First-principles data

[HSE] Pb2Cd2S3Se [#160]: ΔEf = -0.6 eV per atom
[DFT-LDA] Nb2Mo2C3 [#160], 4 + 4 superlattice: volume = 12 Å³/atom
[GGA-PBEsol] Hf2ZrTiC2Si2 [#6], 1 + 1 superlattice: volume = 14 Å³/atom
[DFT-LDA] La2AlFeO6 [Fm-3m], 1 + 1 superlattice (remark: doubtful): ΔEf = -3.2 eV per atom
[GGA-PBEsol] IrGe [#62]: density of states N(E) averaged over approximately EF ± 0.4 eV = 0.530 states/eV per atom
[MS1] ScAlTe3 [#25], 2 + 2 superlattice: ΔEf = -0.7 eV per atom
[PBEsol+SOC] CaIrO3 [Cmcm]: density of states N(E) averaged over approximately EF ± 0.4 eV = 0.491 states/eV per atom, largest on-site spin moment = 0.030 μ_B
[MGGAC] SrCaAu2Zn2 [#26], 1 + 1 superlattice: density of states N(E) averaged over approximately EF ± 0.4 eV = 0.538 states/eV per atom
[PET-OMat-S (machine-learned potential)] MnCu2Ag2ZnAl2 [#99], 1 + 1 superlattice: volume = 15 Å³/atom
[vdW-DF] HfSb2 [#129]: computed band gap = 0.0 eV
[r²SCAN] BaHOBr [#186]: ΔEf = -2.3 eV per atom
[r²SCAN] Cu3Ni3Sn2 [P-3m1], 2 + 2 superlattice: volume = 13 Å³/atom
[GGA-PBEsol] YScAu2Cd2 [#99], 4 + 4 superlattice: computed band gap = 0.0 eV
[BEEF-vdW] FeMoCoPt [P4/mmm], 2 + 2 superlattice (remark: doubtful): density of states N(E) averaged over approximately EF ± 0.4 eV = 0.917 states/eV per atom, degree of spin polarisation around EF = -29.40 %, largest on-site spin moment = 2.771 μ_B
[SCAN+rVV10] ZrSnO4 [#113], 2 + 2 superlattice: hole conductivity effective mass (directional harmonic mean) = 1.742 m0
[r²SCAN] HfPdSi [#62]: ΔEf = -1.0 eV per atom